LAK on r²SCAN geometries run on amorphous phase of In-Ga-Zn-O with 1:3:6 cation stoichiometry, Zn atom (bonded to 4 O; 3.75 Å from the defect) at an O vacancy (charge +2; the missing O was bonded to 1 In and 2 Zn; nearest metals In at 2.3 Å, Zn at 2.6 Å, Zn at 2.9 Å, Zn at 2.9 Å and Zn at 3.1 Å) (remark: such values missed their lab check; a learned potential made the glass) finished: ⁶⁷Zn NMR quadrupolar coupling parameter C_Q = 17.6 MHz
HSE06 on r²SCAN geometries run on a-InGaZnO4 cooled at a rate of 3 × 10¹² K/s, Ga atom (bonded to 4 O; 3.61 Å from the defect) at interstitial H (charge -1; as H on metal; nearest metals In at 1.7 Å, Zn at 2.5 Å, Ga at 2.7 Å, Ga at 2.7 Å and Ga at 3.6 Å) (remark: such values missed their lab check; a learned potential made the glass; usually not the lowest form at this charge; includes a lasting rearrangement of the glass) finished: quadrupole interaction constant C_Q of the ⁷¹Ga nucleus = 18.8 MHz
RPBE//rev-vdW-DF2 run on atomic I adsorbed on Si-terminated TaSi2(10-12) precovered with 6.5 I per nm², 1.53 nm² surface supercell (remark: the same calculation in rev-vdW-DF2 missed its lab check on clean surfaces; the surface itself rearranges; the search may have missed a lower arrangement of the layer) finished: shift in adsorption energy vs. the clean surface (positive if weaker) = 1.78 eV
r²SCAN+rVV10 run on a-SiO2 (1.4 free OH nm⁻²), etch step (*O)3Si(OH) + HCl(g) → (*O)3SiCl + H2O(g) (HCl replacing OH), Si site with initial Si-O bond lengths of 1.62, 1.64, 1.64 and 1.66 Å, cleavage of the 1.62 Å bond, 1.45 nm² surface cell (remark: not checked against measurements; one patch of a glass that a learned potential made; one site of one small amorphous model; other bonds change too; the surface is metastable, as it has a lower form) finished: relative energy of the separated products (separated reactants = 0) = 0.14 eV, relative energy of the adsorbed product state (separated reactants = 0) = -0.23 eV, desorption energy E_des of the volatile product = 0.37 eV
HSE06 ΔSCF on r²SCAN+rVV10 geometries run on bare β-Si3N4(0001), S atom (bonded to 2 H, and to Si of the surface) of intact adsorbed H2S, coverage 0.67 per nm² (remark: not checked against measurements; the surface is metastable, as it has a lower form; at best metastable, as a reacted form is lower) finished: S 2p3/2 core-level shift with respect to S bound to 2 H atoms in gaseous H2S = 0.80 eV
DD-r²SCAN run on monoclinic hafnium dioxide, Au_Hf, μ_tot(q = +2) = 1 μB, μ_tot(q = +1) = 0 μB (remark: from an extrapolated curve; such values missed their lab check) finished: Franck–Condon energy EFC in final charge state +2, from the ground-state geometry of initial charge state +1 = 1.13 eV, Huang–Rhys factor in charge state +2, starting from the geometry of charge state +1 = 35
r²SCAN with HSE06 band edges + a polaron self-interaction correction run on hexagonal germanium oxide, Zr_Ge, best-case growth conditions for incorporation, μ_Zr = -6.26 eV and μ_Ge = 0 eV with the elemental standard states as zero (remark: not checked against measurements) finished: charge-state +1 formation energy (EF at the VB maximum) = 0.48 eV
optB88-vdW on rev-vdW-DF2 geometries run on (111) face of bare copper, ordered monolayer of the thiol C11H24OS (R-SH → RS* + ½ H2, R = 11-hydroxyundecyl), areal density 5.21 nm⁻², 2-molecule supercell (remark: this kind of calculation missed its lab check; without the metal adatoms that real thiolates bind; such changes were mostly too negative; noisy by about 0.05 eV) finished: WF shift vs. uncoated substrate = -0.12 eV
PBEsol on rescaled r²SCAN geometries run on osmium (No. 194), suspended (0001)-oriented film, 3.02 nm in thickness,, [11-20] transport, 14 ML slab, 300 K (remark: not checked against measurements) finished: Sharvin conductance per width GSh/W at a Fermi-level offset of -0.2 eV = 49.3 G₀/nm, Sharvin conductance per width GSh/W at a Fermi-level offset of -0.1 eV = 47.8 G₀/nm, Sharvin conductance per width GSh/W at a Fermi-level offset of +0.1 eV = 49.1 G₀/nm, Sharvin conductance per width GSh/W at a Fermi-level offset of +0.2 eV = 50.5 G₀/nm
r²SCAN+rVV10//rev-vdW-DF2 run on surface step SiH(ads) → H(ads) + Si(ads) on CoSi2(111) with Si termination (remark: the same calculation in rev-vdW-DF2 missed its lab check) finished: energy barrier for the surface reaction from the adsorbed initial state = 1.20 eV
r²SCAN+rVV10 run on WCl5 adsorbed on hydroxylated α-Al2O3(0001), with 15.3 bridging OH per nm², coverage 0.73 per nm², intact (remark: at best metastable, as a reacted form is lower in r2SCAN+rVV10; a bond of the surface opens) finished: surface distortion energy = 1.92 eV, adsorbate distortion energy = 1.10 eV, interaction energy between the distorted adsorbate and distorted surface = -4.31 eV, ΔEc,nl on adsorption (nonlocal dispersion term) = -0.53 eV, zero-point energy change upon adsorption (ΔZPE) = 0.02 eV, largest harmonic wavenumber of the adsorbed species = 382 cm⁻¹
DFT (r2SCAN) run on amorphous phase of In-Ga-Zn-O with 2:1:1 cation stoichiometry, Ga atom (bonded to 4 O; to 5 O without the defect; 2.36 Å from the defect) at an O vacancy (charge +2; the missing O was bonded to 2 In, 1 Ga and 1 Zn; nearest metals Zn at 2.2 Å, Ga at 2.4 Å, In at 2.4 Å, In at 2.6 Å and Zn at 3.5 Å) (remark: such values missed their lab check; a learned potential made the glass) finished: quadrupole interaction constant C_Q of the ⁷¹Ga nucleus = 19.0 MHz, electric field gradient asymmetry parameter = 0.24